Computed values

Calculations on alpha-Ge3N4 with DFT-r2SCAN yield a hydrostatic pressure coefficient of the energy gap of 58.0 meV/GPa, a computed band gap volume deformation potential of -10.8 eV, a computed derivative of the smallest direct gap with respect to ln V of -10.7 eV and a bulk modulus of elasticity of 186 GPa. Experimentally, it has a bulk modulus of 178 GPa (α).
Calculations on Gd3Y5O12 in P1 with DFT-r2SCAN yield a hydrostatic pressure coefficient of the energy gap of 14.7 meV/GPa, a computed band gap volume deformation potential of -2.15 eV, a computed derivative of the smallest direct gap with respect to ln V of -2.60 eV, a logarithmic derivative of the magnetic moment with respect to volume of 0.02 and a bulk modulus of elasticity of 146 GPa.
With r2SCAN+rVV10, we obtain for C6H2KN3O7 in P21/m a hydrostatic pressure coefficient of the energy gap of -91.7 meV/GPa, a computed band gap volume deformation potential of 1.81 eV, a computed derivative of the smallest direct gap with respect to ln V of 2.19 eV and a bulk modulus of elasticity of 19.7 GPa.
With r2SCAN+U, we obtain for Li2NiO2 in Immm a hydrostatic pressure coefficient of the energy gap of 11.4 meV/GPa, a computed band gap volume deformation potential of -1.18 eV, a computed derivative of the smallest direct gap with respect to ln V of -1.01 eV and a bulk modulus of elasticity of 104 GPa.
With DFT-r2SCAN, we obtain for Sr2MgS3 in Pnma a hydrostatic pressure coefficient of the energy gap of -37.2 meV/GPa, a computed band gap volume deformation potential of 1.84 eV, a computed derivative of the smallest direct gap with respect to ln V of 1.84 eV and a bulk modulus of elasticity of 49.5 GPa.
Calculations on Ba5CaTe6 in C2/m with r2SCAN+rVV10 yield a hydrostatic pressure coefficient of the energy gap of -65.0 meV/GPa, a computed band gap volume deformation potential of 2.17 eV, a computed derivative of the smallest direct gap with respect to ln V of 1.69 eV and a bulk modulus of elasticity of 33.3 GPa.
Calculations on Ba3Sc2S6 in I4/mmm with r2SCAN+rVV10 yield a hydrostatic pressure coefficient of the energy gap of -23.7 meV/GPa, a computed band gap volume deformation potential of 1.29 eV, a computed derivative of the smallest direct gap with respect to ln V of 1.29 eV and a bulk modulus of elasticity of 54.4 GPa.
With DFT-r2SCAN, we obtain for Sr2Mg(BO3)2 in R-3m a hydrostatic pressure coefficient of the energy gap of 65.8 meV/GPa, a computed band gap volume deformation potential of -6.77 eV, a computed derivative of the smallest direct gap with respect to ln V of -6.77 eV and a bulk modulus of elasticity of 103 GPa.
Calculations on AlSiP3 in Pnma with DFT-r2SCAN yield a hydrostatic pressure coefficient of the energy gap of -17.6 meV/GPa, a computed band gap volume deformation potential of 1.60 eV, a computed derivative of the smallest direct gap with respect to ln V of 1.92 eV and a bulk modulus of elasticity of 90.9 GPa.
Calculations on SbSeI in Pnma with r2SCAN+rVV10 yield a hydrostatic pressure coefficient of the energy gap of -24.9 meV/GPa, a computed band gap volume deformation potential of 0.50 eV, a computed derivative of the smallest direct gap with respect to ln V of 0.31 eV and a bulk modulus of elasticity of 20.0 GPa.
Calculations on Ag2Mg(SeO3)2 in C2/m with DFT-r2SCAN yield a hydrostatic pressure coefficient of the energy gap of 26.3 meV/GPa, a computed band gap volume deformation potential of -1.94 eV, a computed derivative of the smallest direct gap with respect to ln V of -1.94 eV and a bulk modulus of elasticity of 73.9 GPa.
With DFT-r2SCAN, we obtain for RbErO2 in R-3m (remark: 4f levels left out) a hydrostatic pressure coefficient of the energy gap of 10.1 meV/GPa, a computed band gap volume deformation potential of -0.93 eV, a computed derivative of the smallest direct gap with respect to ln V of -0.37 eV and a bulk modulus of elasticity of 92.2 GPa.
Calculations on cubic double perovskite Ba2YRuO6 with DFT-r2SCAN yield a hydrostatic pressure coefficient of the energy gap of -9.2 meV/GPa, a computed band gap volume deformation potential of 1.38 eV, a computed derivative of the smallest direct gap with respect to ln V of 1.16 eV, a logarithmic derivative of the magnetic moment with respect to volume of 0.15 and a bulk modulus of elasticity of 149 GPa.
With r2SCAN+rVV10, we obtain for ZnNb4Te8 in F-43m a hydrostatic pressure coefficient of the energy gap of -43.4 meV/GPa, a computed band gap volume deformation potential of 2.54 eV, a logarithmic derivative of the magnetic moment with respect to volume of 5.59 and a bulk modulus of elasticity of 58.5 GPa.
With DFT-r2SCAN, we obtain for jeppeite (K2Ti6O13) a hydrostatic pressure coefficient of the energy gap of 23.6 meV/GPa, a computed band gap volume deformation potential of -2.85 eV, a computed derivative of the smallest direct gap with respect to ln V of -2.54 eV and a bulk modulus of elasticity of 121 GPa.
Calculations on Ba6N3HBr2 in P-3m1 with r2SCAN+rVV10 yield a hydrostatic pressure coefficient of the energy gap of -56.4 meV/GPa, a computed band gap volume deformation potential of 2.32 eV, a computed derivative of the smallest direct gap with respect to ln V of 2.26 eV and a bulk modulus of elasticity of 41.2 GPa.